Computed values

Compound  Space group  System  Functional  Result  measured
SiO2  Fddd, No. 70  +0.5% uniaxial strain parallel to [100]  non-SCC DFTB (tight binding)  energy relative to the unstrained cell 0.124 meV/atom; uniaxial stress, positive in tension 0.611 GPa  -
Ba3SrSi8  Cmmm  +1.6% biaxial strain in the (001) plane  optB86b-vdW  density of states within about 0.4 eV of the Fermi level 0.500 states/eV per atom  -
ordered Cd0.2Zn0.8O  R3m, No. 160  -  r2SCAN meta-GGA  calculated smallest direct gap 0.514 eV  -
WO3  P4/nmm  -4.5% biaxial strain in the (110) plane  GW (G0W0@PBE)  calculated band gap 1.17 eV  unstrained WO3 (phase not stated): band gap = 2.7 eV (indirect, approximate)